Computed values

[r²SCAN] CGe₆Sn (space group P3m1), under uniaxial strain of +2.25% in the [0001] direction: density of states within about 0.2 eV of the Fermi level = 0.170 states/eV per atom, energy relative to the unstrained cell = 5.832 meV/atom, uniaxial stress, positive in tension = 3.739 GPa
[r²SCAN] Ag₂BaPt₃ (space group P6/mmm): density of states within about 0.2 eV of the Fermi level = 0.302 states/eV per atom
[HSE06] Ru2CuAl3 (space group P4/mmm): density of states within about 0.2 eV of the Fermi level = 0.211 states/eV per atom, shear modulus (Hill average) = 109.8 GPa, Young's modulus (Hill average) = 273.6 GPa, elastic constant C11 = 321.2 GPa, elastic constant C12 = 131.3 GPa, elastic constant C13 = 96.64 GPa
[r2SCAN+rVV10] Al₃Ir₂NiTi₃ (space group P-62m): density of states within about 0.2 eV of the Fermi level = 0.242 states/eV per atom
[r²SCAN] AlCo₄Nb (space group F-43m): density of states within about 0.2 eV of the Fermi level = 0.968 states/eV per atom, spin polarisation near the Fermi level = -57.38 %, largest spin moment on one atom = 1.665 μB
[vdW-DF3-opt2] ordered Mg₀.₂₅Cd₀.₇₅ (space group Pm-3m), in the MgIn₃ lattice: density of states within about 0.2 eV of the Fermi level = 0.408 states/eV per atom, mean Fermi velocity = 12.33 10⁵ m/s
[LDA] Rh₃Ti (space group Pm-3m): density of states within about 0.2 eV of the Fermi level = 0.902 states/eV per atom, mean Fermi velocity = 4.157 10⁵ m/s
[HSE06] AlRu₃W₂ (space group P4/mmm): density of states within about 0.2 eV of the Fermi level = 0.633 states/eV per atom, shear modulus (Hill average) = 124.6 GPa, Young's modulus (Hill average) = 327.7 GPa, elastic constant C11 = 436.8 GPa, elastic constant C12 = 215.9 GPa, elastic constant C13 = 237.2 GPa
[HSE06] Al₂IrPt (space group Cmme), in the IrCuAl₂ lattice: density of states within about 0.2 eV of the Fermi level = 0.328 states/eV per atom
[optB88-vdW+U] YOsGe3 (space group I4mm): density of states within about 0.2 eV of the Fermi level = 0.358 states/eV per atom
[HSE06] Ti2O3 (space group Immm): density of states within about 0.2 eV of the Fermi level = 0.312 states/eV per atom
[revTPSS] CMoTi₂ (space group C2/m): density of states within about 0.2 eV of the Fermi level = 0.714 states/eV per atom, mean Fermi velocity = 3.159 10⁵ m/s
[LDA] gray arsenic: density of states within about 0.2 eV of the Fermi level = 0.051 states/eV per atom
[LDA] V2MoPd (space group P4/nmm), on the lattice of V2MoAu: density of states within about 0.2 eV of the Fermi level = 0.795 states/eV per atom
[r2SCAN+SOC] PtTe5 (space group P2/m), +1.12% shear strain between [010] and [100]: density of states within about 0.2 eV of the Fermi level = 0.231 states/eV per atom, energy relative to the unstrained cell = 0.384 meV/atom, shear stress = 0.362 GPa
[SCAN] C₂CuInTi₄ (space group P-6m2): density of states within about 0.2 eV of the Fermi level = 0.720 states/eV per atom
[PBEsol] KAg2Sb (space group Fm-3m): density of states within about 0.2 eV of the Fermi level = 0.155 states/eV per atom, mean Fermi velocity = 6.893 10⁵ m/s, shear modulus (Hill average) = 11.38 GPa, Young's modulus (Hill average) = 31.70 GPa, elastic constant C11 = 61.05 GPa, elastic constant C12 = 43.21 GPa
[PBEsol] NiAu2AgIn (space group P3m1): density of states within about 0.2 eV of the Fermi level = 0.488 states/eV per atom, shear modulus (Hill average) = 16.99 GPa, Young's modulus (Hill average) = 48.75 GPa, elastic constant C11 = 155.0 GPa, elastic constant C12 = 133.2 GPa, elastic constant C13 = 87.26 GPa
[r2SCAN+SOC] InTiZr (space group I4mm): density of states within about 0.2 eV of the Fermi level = 0.613 states/eV per atom, mean Fermi velocity = 3.496 10⁵ m/s
[MS2] AlCuGaHf (space group Pmmm): density of states within about 0.2 eV of the Fermi level = 0.325 states/eV per atom, mean Fermi velocity = 6.580 10⁵ m/s
[TPSS] AlB2-type hafnium diboride (space group P6/mmm), under uniaxial strain of -3% in the [11-20] direction: density of states within about 0.2 eV of the Fermi level = 0.090 states/eV per atom, energy relative to the unstrained cell = 17.14 meV/atom, uniaxial stress, positive in tension = -18.99 GPa
[MS2] calcium diantimonide (CaSb₂) (space group Cmcm) (remark: doubtful): density of states within about 0.2 eV of the Fermi level = 0.327 states/eV per atom
[r²SCAN] B2 AlIr (space group Pm-3m), ε_biax = +1.5% in the (110) plane: density of states within about 0.2 eV of the Fermi level = 0.277 states/eV per atom, energy relative to the unstrained cell = 8.081 meV/atom, mean in-plane stress, positive in tension = 6.253 GPa
[r²SCAN] AgMg₂Sc (space group F-43m): density of states within about 0.2 eV of the Fermi level = 0.550 states/eV per atom, mean Fermi velocity = 4.377 10⁵ m/s, Drude plasma energy (mean over directions) = 3.903 eV, resistivity times mean free path, ρλ (mean over directions) = 16.56 10⁻¹⁶ Ω m²
[optB86b-vdW] CaCuPtSi2 (space group I-4m2): density of states within about 0.2 eV of the Fermi level = 0.450 states/eV per atom
[PBEsol] ditantalum silicide (Ta₂Si) (space group P6₃/mmc): density of states within about 0.2 eV of the Fermi level = 0.729 states/eV per atom, Drude plasma energy (mean over directions) = 5.019 eV, Drude plasma energy (in the basal plane) = 4.931 eV, Drude plasma energy (along c) = 5.192 eV, resistivity times mean free path, ρλ (mean over directions) = 9.730 10⁻¹⁶ Ω m², resistivity times mean free path, ρλ (in the basal plane) = 9.440 10⁻¹⁶ Ω m²
[HSE06] CMo₂Zr (space group Cmmm), in the ZrTa₂C lattice: density of states within about 0.2 eV of the Fermi level = 0.680 states/eV per atom, mean Fermi velocity = 3.572 10⁵ m/s
[HSE06] Au₂IrZn₃Zr₃ (space group P-62m), in the Zr₃IrNi₂Zn₃ lattice: density of states within about 0.2 eV of the Fermi level = 0.340 states/eV per atom
[vdW-DF3-opt1] AlAuCuGa (space group Cmme): density of states within about 0.2 eV of the Fermi level = 0.279 states/eV per atom
[WC] In₂LiRu (space group Fm-3m): density of states within about 0.2 eV of the Fermi level = 0.496 states/eV per atom, mean Fermi velocity = 6.444 10⁵ m/s
[HSE06] indium(I) selenide (In₂Se) (space group P-3m1), ε_biax = -0.5% in the (11-20) plane: density of states within about 0.2 eV of the Fermi level = 0.260 states/eV per atom, mean Fermi velocity = 8.717 10⁵ m/s, energy relative to the unstrained cell = 0.271 meV/atom, mean in-plane stress, positive in tension = -0.312 GPa
[HSEsol] CoMo (space group Pmma): density of states within about 0.2 eV of the Fermi level = 0.617 states/eV per atom, mean Fermi velocity = 5.493 10⁵ m/s